Simulation summary

When the recoil ejection of F from the surface of reconstructed bare monoclinic HfO2(001) with 5.7 nm⁻² of O sites then each taken by 2 F (single recoil event of 8.017 eV, outermost F knocked outward at 0° to the surface normal, 1 F-Hf bond to the substrate, 1.06 nm² supercell at 0 K) is calculated with r2SCAN molecular dynamics (remark: the fragment may still share charge with the slab where its flight was stopped), the restoring force on the fluorine atom at t = 6.17 fs is 3.73 eV/Å, the restoring force on the fluorine atom at t = 13.24 fs is 3.02 eV/Å, the restoring force on the fluorine atom at t = 20.08 fs is 2.17 eV/Å, the restoring force on the fluorine atom at t = 29.55 fs is 1.35 eV/Å, the restoring force on the fluorine atom at t = 40.37 fs is 0.85 eV/Å and the restoring force on the fluorine atom at t = 50.21 fs is 0.37 eV/Å.
We ran r2SCAN on HSE06 geometries on a Zn_La center in hexagonal La2O3 (q = +1, S = 1, approx. Cs point group) (remark: a lower, rearranged state exists) and found that its summed spin population Σρ(La) is -0.03 electrons, its summed spin population Σρ(O) is 2.03 electrons and its summed spin population Σρ(Zn) is -0.01 electrons.
We ran RPBE//r2SCAN+rVV10 on the reaction GaH(g) → GaH* (adsorption of a growth species) on H-covered InN(000-1) (H on three top atoms in four, 1.30 nm² cell) (remark: not checked against measurements) and found that its energy change on adsorption ΔE is -0.90 eV.
We ran DFT (r2SCAN) on a Zn atom (bonded to 4 O; 3.83 Å from the defect) at interstitial H (charge -1; as H on metal; nearest metals Zn at 1.7 Å, Zn at 1.8 Å, Zn at 2.8 Å, Zn at 3.3 Å and Zn at 3.4 Å) in amorphous gallium-zinc oxide (1:5 Ga:Zn) (remark: not checked against measurements; a learned potential made the glass; usually not the lowest form at this charge; without the cell's charged background, about 0.2 eV higher per unit of positive charge; with the core hole its sign may differ) and found that its initial-state zinc 1s core-electron binding energy minus its mean value in the film without defects is -0.33 eV and its initial-state Zn 1s core-level shift (CLS) from the same atom's binding energy in the pristine structure is 0.00 eV.
When the Si3H8 adsorbate on the Si termination of TiSi2(111) (C54 structure) with an existing fluorine adlayer of 13.2 atoms nm⁻² (lateral cell area: 1.36 nm²) is calculated with r2SCAN+rVV10//rev-vdW-DF2 (remark: the same calculation in rev-vdW-DF2 missed its lab check on clean surfaces; the surface itself rearranges; the layer rearranges into a lower form than its reference; it may split as it lands; the layer has a lower arrangement that the search missed; the search may have missed a lower arrangement of the layer; may include a further rebuilding of the surface; the layer is metastable), the adsorption energy E_ads (negative = bound) is -0.43 eV.
We ran HSE06-D3//r2SCAN+rVV10 on atomic N adsorbed on zinc-blende ZnS(110), with one H2S for each top Zn, a third of them split into SH and H (coverage 0.82 per nm², reacted: NSH2 (with H2S from the surface, on Zn)) (remark: not checked against measurements; the surface is metastable, as it has a lower form; other products may be lower) and found that its energy change on reactive adsorption of the gas-phase molecule (negative if exothermic) is -3.39 eV.
We ran optB88-vdW//rev-vdW-DF2 on the NiSi(010) surface step CH3CH(CH3)NCHCHNC(CH3)CH3(ad) → CH3CH(CH3)NCHCHNC(CH2)CH3(ad) + H(ad) (Ni/Si-terminated, cell edges b < a < c) (remark: not checked against measurements) and found that its energy of reaction with all species adsorbed separately is -0.29 eV.
When the band of the N-H stretch of hydrogen-bonded NH bonded to three Al (one mode per cell) at the reacting site after the step O-H* + HfCl4 → O-HfCl3* + HCl on AlN(10-10), with one OH on each top Al and one H on each top N (0.9 nm² cell) is calculated with r2SCAN+rVV10 (remark: not checked against measurements; the product may have lower forms), the IR intensity per cell with the field normal to the surface is 28 km/mol.
When the reaction Ga-O + H2S → Ga-SH + H-O of one molecule with one Ga-O bond in a-Ga2O3 (for one representative 2.01 Å Ga–O bond, attacked Ga coordinated by 6 O, leaving O by 3 Ga, at 107° and 131° to the breaking bond) is calculated with PBE0-D3(BJ) on r2SCAN+rVV10 geometries (remark: a learned potential made the glass), the calculated Eg (Γ point, unreacted cell without the molecule) is 4.38 eV, the calculated Γ-point band gap of the supercell in the pre-reaction complex is 4.29 eV, the calculated electronic gap of the cell at k = 0 in the transition state (TS) is 4.19 eV and the calculated Γ-point electronic gap of the cell in the reaction's final state is 4.52 eV.
We ran LC-ωPBE-D3(BJ)/SMD//B3LYP-D4 on the aqueous cleavage of the Ge-O bond of GeH2(GeH3)-OH (a cluster model of germanium) by HF with H3O⁺ (extra explicit H2O: 3, etchant: 1 mol/L, preassociated, mechanism: associative) (remark: this method missed its lab check) and found that its Gibbs energy change ΔG for forming the prereaction complex from the separated reactants at 25 °C is 13.4 kJ mol⁻¹ and its ΔG(separated reactants → product complex) at 25 °C is 0.3 kJ mol⁻¹.
We ran B2GP-PLYP-D3(BJ)//ωB97X-D3(BJ) on the gas-phase dissociative ionization e⁻ + AsCl2(SMe) → AsCl2 + SMe⁺ (rearranged) + 2 e⁻ (remark: not checked against measurements) and found that its 0 K thermochemical threshold energy is 10.39 eV.
When O_i-Si_C in 4H-SiC (4H polytype, charge -1, spin 1/2, on the hexagonal site of C, about Cs symmetry, nucleus: C with 4 Si at 1.88 to 1.89 Å, 3.22 Å from the atom with the most spin) is calculated with hybrid DFT (HSE06) (remark: this charge is never the stable one), the ¹³C Fermi contact term a is 30.7 MHz, the ¹³C anisotropic hyperfine parameter b (A∥ = a + 2b) is 4.19 MHz, the local spin population from Voronoi analysis is 0.047 electrons, the l = 0 projected spin population in the atom's PAW sphere is 0.005 electrons and the PAW-sphere p spin population of the atom is 0.021 electrons.
When Ru (Fm-3m, No. 225) (fully relaxed (111)[11-2] shear deformation) is calculated with DFT (r2SCAN), the relative volume change at 1.4% shear strain is 0.0 %, the relative volume change at 3.5% shear strain is 0.0 % and the relative volume change at 7% shear strain is 0.2 %.
When the homogeneous gas-phase protolytic reaction between Ir(OH)3F3 and H2O producing Ir(OH)4F2 and HF is calculated with transition-state theory with Eckart tunneling on r2SCAN-D4//ωB97X-D3(BJ) (remark: the same calculation in ωB97M-V missed its lab check on rates; strong spin-orbit coupling is left out), the log10 k_HPL at 100 °C (k in cm³/molecule/s) is -35.6, the log10 k_HPL at 200 °C (k in cm³/molecule/s) is -30.8, the log10 k_HPL at 300 °C (k in cm³/molecule/s) is -27.7 and the log10 k_HPL at 400 °C (k in cm³/molecule/s) is -25.5.
We ran transition-state theory with Eckart tunneling on CCSD(T)//ωB97X-D3(BJ) on the homogeneous gas-phase silylation step ZrF4 + SiH2Cl2 → Zr(SiHCl2)F3 + HF (remark: not checked against measurements; its basis overbinds saddles with such heavy atoms, so the barrier is probably too low) and found that its log10 k_HPL at 100 °C (k in cm³/molecule/s) is -42.7, its log10 k_HPL at 200 °C (k in cm³/molecule/s) is -36.6, its log10 k_HPL at 300 °C (k in cm³/molecule/s) is -32.6 and its log10 k_HPL at 400 °C (k in cm³/molecule/s) is -29.8.
We ran TASK on r2SCAN geometries on Zn2SnO4 (P4122) with Sb on 12.5% of the Zn sites (3.1×10²¹ cm⁻³) (periodic array of neutral dopants, site beside 4 O, at the undoped r2SCAN lattice, site symmetry 2, no spin-orbit coupling) (remark: not checked against measurements) and found that its shift of the lowest VBM sublevel (doped − undoped) is -0.233 eV, its spectral weight of the lowest VBM-derived level is 23 %, its dopant-induced energy shift of the second-lowest-lying state split from the valence-band edge is -0.026 eV, its spectral weight w of the second-lowest-lying state split from the VB edge is 12 %, its doping shift of the third-lowest level of the split valence-band edge is 0.019 eV and its weight of the third-lowest level split from the VBM is 44 %.
We ran RPBE-D3//r2SCAN+rVV10 on N2O adsorbate on a clean GaAs(110) substrate (coverage 0.74 per nm², reacted: split into N2 (unbound) and O (on Ga), 1 N-O bond opened) (remark: the same calculation in r2SCAN+rVV10 missed its lab check; other products may be lower) and found that its energy change on reactive adsorption of the gas-phase molecule (negative if exothermic) is -2.29 eV.
When an O atom (bonded to 2 Ga and 1 Zn; 3.54 Å from the defect) at interstitial H (charge -1; as a hydroxyl; nearest metals Zn at 2.4 Å, Zn at 2.4 Å, Zn at 2.7 Å, Zn at 2.9 Å and Ga at 3.3 Å) in amorphous gallium-zinc oxide (1:2 Ga:Zn) is calculated with LAK on r2SCAN geometries (remark: such values missed their lab check; a learned potential made the glass; metals trap two of the electrons, and in HSE06 such forms are almost never as stable as charge +1; includes a lasting rearrangement of the glass), the ¹⁷O quadrupolar coupling constant C_Q is 5.08 MHz.
We ran RPBE//r2SCAN+rVV10 on the reaction H(g) → H(surface) on initially clean Co(0001) after adsorption of 9.5 H atoms per nm² (A = 0.63 nm² per surface cell) (remark: r2SCAN+rVV10 missed its lab check) and found that its mean ΔE_rxn from zero up to this coverage is -2.69 eV.
When gaseous Y(vinyl)3⁻ (doublet, anion of: trivinylyttrium) is calculated with ωB97X-D3(BJ), the net Hirshfeld charge on the Y atom is 0.23 e, the least positive Hirshfeld charge on one vinyl ligand is -0.43 e, the most positive Hirshfeld charge on one vinyl ligand is -0.40 e, the Hirshfeld spin on Y is 0.88 and the Hirshfeld spin population on each vinyl ligand is 0.03.
We ran PBEsol ΔSCF on r2SCAN+rVV10 geometries on a Cl atom (bonded to 2 Zn of the surface) of reacted AlMe2Cl (split into C2H6Al (on F, O and Zn) and Cl (on Zn)) on fluorinated wurtzite ZnO(10-10) with 11.9 F per nm² (adsorption density 0.75 nm⁻²) (remark: not checked against measurements; the surface is metastable, as it has a lower form; other products may be lower) and found that its gas-phase-referenced Cl 2p3/2 CLS (Me2AlCl, Cl bonded to Al) is 0.06 eV.
We ran optB88-vdW//rev-vdW-DF2 on bond scission in Si3H8* to give SiH3SiH2* and SiH3* on Si-terminated NiSi2(111) with a pre-existing Cl adlayer of 8.7 atoms per nm² (lateral cell area: 1.15 nm²) (remark: the same calculation in rev-vdW-DF2 missed its lab check on clean surfaces' barriers; the surface itself rearranges; no saddle, and the path may rise further) and found that its energy of the highest point on the proposed path relative to the adsorbed reactant is 2.77 eV and its barrier along the proposed path, relative to the gas-phase reactant is 2.25 eV.
We ran hybrid DFT (HSE06) on Ga on Sn's site next to a vacancy of O in rutile SnO2 (P42/mnm) (charge +2, spin 1/2, about Cs symmetry, nucleus: Sn with 6 O at 2.04 to 2.08 Å, 4.7 Å from the atom with the most spin) (remark: the isotropic part lacks core polarization) and found that its smallest-magnitude principal value of the ¹¹⁹Sn hyperfine tensor is 10.3 MHz, its principal ¹¹⁹Sn hyperfine coupling constant of intermediate magnitude is 10.3 MHz and its largest-magnitude principal value of the ¹¹⁹Sn hyperfine tensor is 11.3 MHz.
When an added argon atom in amorphous MoN (in one cell, at the most stable site, with nearby atoms N 2.45, N 2.64, Mo 2.68, N 2.71, Mo 2.72, N 2.79, Mo 3.03, Mo 3.08, Mo 3.14, Mo 3.35, Mo 3.37, Mo 3.42 Å away) is calculated with DFT (r2SCAN) (remark: a most stable site has a host atom moved to another place, and a lower one may have been missed; a learned potential made the glass), the Ar vibrational frequency (frozen host, lowest of three modes) is 184 cm-1, the frequency of the second-lowest of the three argon vibrational modes with the host held fixed is 228 cm-1 and the highest of the three local vibrational mode (LVM) frequencies of Ar in the frozen host is 288 cm-1.